Crystal & Space group & Case & Functional & Remark & Result & lab value \\
\hline
tetragonal InTl4Br5 & I4/m & - & HSE06 & - & volume 38.4 Å³ per atom & - \\
Au3SnBiSb & Cmcm & - & TM & - & density of states within about 0.4 eV of the Fermi level 0.443 states/eV per atom & - \\
orthorhombic Sc5Si2Bi & Fmmm & neutral Si-on-Bi antisite defect (SiBi), cell size N_atoms = 32 & HSE06 & - & density of states within about 0.4 eV of the Fermi level 0.853 states/eV per atom & - \\
monoclinic Ti4La3CaO12 & Pm & neutral O vacancy (VO) (site 1 of 8), 40-atom host supercell, chemical potentials taken from the elemental phases & HSE06 & doubtful: it includes the strain energy of another functional's geometry & defect formation energy 6.23 eV & - \\
tetragonal Ni4Rh (1 1 0) & I4/m & film 11.9 angstroms in thickness & LDA & - & work function 4.28 eV & - \\
monoclinic LaTaO4 & P21/c & Hf substituting for La, 1 in 4 & r2SCAN+rVV10 & - & substitution energy 2.24 eV & - \\
monoclinic Sn4Pt3 (0 0 1) & C2/m & film 16.2 angstroms in thickness & mBEEF & - & work function 4.65 eV & - \\
YPdBi2 & P4/nmm & (100) surface, 6.9 Å film & BLYP & doubtful: it includes the strain energy of another functional's geometry & surface energy 0.35 J/m² & - \\
hexagonal Ru3Nb (0001) & P6_3/mmc & film 4.3 angstroms in thickness & rev-vdW-DF2 & doubtful: it includes the strain energy of another functional's geometry & surface energy 2.56 J/m² & - \\
orthorhombic BaSi2 & - & substitutional Cl on the Si site (ClSi) (site 1 of 3), with 3.12% chlorine & r2SCANh & - & calculated widest gap near the Fermi level 0.999 eV; calculated gap between filled and empty levels 0.999 eV; net spin moment of the cell 1 μB; largest spin moment on one atom 0.125 μB & undoped BaSi2 (orthorhombic BaSi2 type, Pnma): band gap 1.3 eV (300 K, indirect) \\
orthorhombic Ag6La5Sr & Cmmm & - & r²SCAN & - & calculated band gap 0.00 eV & - \\
InSnBi & P3m1 & (11-20) surface, 8.5 Å film & TM & doubtful: it includes the strain energy of another functional's geometry & surface energy 0.51 J/m² & - \\
tetragonal SnAu8 & I4/mmm & - & BEEF-vdW & doubtful: it includes the strain energy of another functional's geometry & energy of formation 0.01 eV per atom & - \\
rhombohedral InZnPd4Sc2 & R-3m & substitutional Hf on the Sc site (HfSc), 1 in every 8 substituted & HSE06 & - & substitution energy 0.56 eV & - \\
monoclinic CuGe2P3 (0 1 0) & Cc & film 11.3 angstroms in thickness & HSEsol & - & electron affinity 4.75 eV & - \\
monoclinic Ag4CuNiIr & Cm & - & r²SCAN & - & density of states within about 0.4 eV of the Fermi level 0.724 states/eV per atom; energy of mixing from IrNiCu5 and IrNiAg5 in the Cm structure 48.95 meV/atom & - \\
tetragonal Cr2V3 & I4/mmm & - & GGA-PBEsol & - & volume 12.1 Å³ per atom & - \\
orthorhombic AlPd5Sc2 & Pbam & substitutional Pt on the Pd site (PtPd) (next to 2 Al, 7 Pd and 4 Sc), 1 in every 20 substituted & r²SCAN & - & lattice constant a 5.592 Å; lattice constant b 10.95 Å; lattice constant c 4.121 Å; mean distance from the doped site to its 13 nearest neighbours 2.860 Å; change in volume per atom 0.022 % & - \\
monoclinic TiInTlF6 & Cm & substitutional Cl on the F site (ClF) (site 3 of 4), 1 in every 24 substituted & HSE06 & - & substitution energy 2.10 eV & - \\
Na2NiO2 & Immm & Al substituting for Ni, under -0.5% of biaxial strain in the (100) plane (on the ordered crystal's own axes), 25% Al & r²SCAN & - & net spin moment of the cell 0.997 μB; largest spin moment on one atom 0.965 μB & - \\
tetragonal NaK2SbO4 (1 0 0) & I-4 & film 15.3 angstroms in thickness & HSE06 & doubtful: it includes the strain energy of another functional's geometry & surface energy 0.32 J/m² & - \\
tetragonal Pt14RhW & P4/mmm & neutral Rh-on-Pt antisite defect (RhPt) (site 5 of 5), 32-atom host supercell, chemical potentials taken from the elemental phases & r2SCAN+SOC & doubtful: it includes the strain energy of another functional's geometry & defect formation energy -0.06 eV & - \\
tetragonal SnPt5P & P4/mmm & - & HSE06 & - & density of states within about 0.4 eV of the Fermi level 0.278 states/eV per atom & - \\
monoclinic Al2ScN3 & Cm & substitutional Mg on the Sc site (MgSc) (site 2 of 2), 1 in every 6 substituted & GGA-PBEsol & - & lattice constant a 11.65 Å; lattice constant b 3.224 Å; lattice constant c 7.604 Å; mean distance from the doped site to its 4 nearest neighbours 2.036 Å; change in volume per atom -0.430 % & - \\